Simulation summary

We ran DFT-r2SCAN on monoclinic BaGeS₂ (space group Pm) and found that its mean distance from the Ge site to its 3 nearest neighbours is 2.436 Å.